Calculated properties

Q: What does PET-OMAD-S (machine-learned potential) give for In4NAs3 (space group R3m) (+2.4% biaxial strain in the (10-10) plane, other dimensions held)?
A: The energy relative to the unstrained cell is 12.20 meV/atom and the mean in-plane stress, positive in tension is 3.101 GPa.

Task: estimate the rigid-ion Morse (force field) result for aluminum oxide (Al2O3) (space group R3m, rhombohedral) (+1.5% uniaxial strain along [11-20]).
Answer: energy relative to the unstrained cell 1.008 meV/atom and uniaxial stress, positive in tension 2.417 GPa

Q: What does DFT-PBEsol give for ordered AgTa0.5Nb0.5O3 (space group R3, rhombohedral) (+4.5% biaxial strain in the (0001) plane)?
A: The energy relative to the unstrained cell is 31.06 meV/atom and the mean in-plane stress, positive in tension is 8.916 GPa.

Task: estimate the Tersoff (force field) result for wurtzite GaN (space group P6_3mc, hexagonal) (+0.8% biaxial strain in the (10-10) plane).
Answer: energy relative to the unstrained cell 1.670 meV/atom and mean in-plane stress, positive in tension 2.940 GPa